DFT results

formula  symmetry  system  functional  remark  result
(10$\bar{1}$2) Ni$_{2}$Al$_{3}$ surface  P$\bar{3}$m1  outer planes as cut: Al/AlNi/AlNi/Al at depths of 0.0/0.7/1.3/2.0 Å, axes: 4.0 × 4.0 × 4.9 Å  RPBE//rev-vdW-DF2  not checked against measurements  E$_{surf}$ (at mid-range chemical potentials) 1.70 J/m^2
gas-phase ion-pair dissociation e⁻ + SiF$_{3}$Cl → SiF$_{3}$⁺ + Cl⁻ + e⁻  -  -  PBE0-D3(BJ)//ωB97X-D3(BJ)  not checked against measurements  0 K thermochemical limit for the reaction 10.63 eV
low quartz (SiO$_{2}$)  -  carbon–germanium complex (C$_{\mathrm{O}}$–Ge$_{\mathrm{Si}}$), charge -1, spin 1/2, about C1 symmetry, nucleus: O with 1 Si at 1.60 Å and 1 Ge at 1.78 Å, 2.93 Å from the atom with the most spin  HSE  -  isotropic ¹⁷O hyperfine constant A$_{iso}$ -2.92 MHz; electron–nuclear dipolar coupling constant T for ¹⁷O (A∥ = A$_{iso}$ + 2T) -2.38 MHz; eQV_zz/h at the ¹⁷O nucleus -5.37 MHz; EFG asymmetry parameter η 0.39; atomic spin population (Voronoi partitioning) 0.011 electrons; p contribution to the site's PAW-sphere spin magnetisation 0.009 electrons
gaseous OsO4  -  name: osmium tetroxide  ωB97M-V//ωB97X-D3(BJ)  may be wrong, to judge by measurements  ionization energy without geometry relaxation 12.74 eV
TaP  I4$_{1}$md  isolated 0.65 nm thick (112) slab, 6 atomic layers thick, inequivalent surfaces, Ta termination on top, current in the [11$\bar{1}$] direction at 300 K  PBEsol on rescaled r2SCAN geometries  not checked against measurements; functionals differ widely on its moments  ballistic conductance divided by width (G$_{b}$/W) 2.60 G₀/nm; specific ballistic conductance G$_{b}$/A 0.311 ×10¹⁵ S/m²; Sharvin conductance per unit area relative to the bulk value 9.93; σ/σ$_{bulk}$ in the constant relaxation time approximation with τ = τ$_{bulk}$ 4.73
the reaction (EtCp)* → cyclo[C(CHCH3)CHCHCHCH]* + H* on Ni/Si-terminated NiSi(111)  -  -  harmonic transition-state theory on optB88-vdW//rev-vdW-DF2  the same calculation in rev-vdW-DF2 missed its lab check on barriers; the barrier may be too low, as DFT didn't follow the whole path  log10 k$_{f}$(200 °C) in s⁻¹ 0.4; log10 k$_{f}$(300 °C) in s⁻¹ 2.7; log10 k$_{f}$(400 °C) in s⁻¹ 4.2; log10(k$_{rev}$/s⁻¹) at 300 °C, per site at unit coverages 2.1
TiF4 adsorbed on N/Ti-terminated TiN(100)  -  -  rev-vdW-DF2  -  ΔZPE of adsorption 0.02 eV; net adsorbate charge (Bader partitioning of the electron density) -0.90 e; work function change upon adsorption at one adsorbate per 1.07 nm² 0.70 eV; highest harmonic vibrational frequency of the adsorbate 517 cm^-1
Al(CH3CH(CH2)CH3)2Cp adsorbed on Al/Ni-terminated NiAl(110)  -  -  detailed balance with unit sticking on rev-vdW-DF2  this method missed its lab check on binding energies; some starts fell apart, so it may be short-lived  log10 of the desorption rate constant in s⁻¹ at 200 °C 7.1; log10 of the desorption rate constant in s⁻¹ at 300 °C 9.1; log10 of the desorption rate constant in s⁻¹ at 400 °C 10.5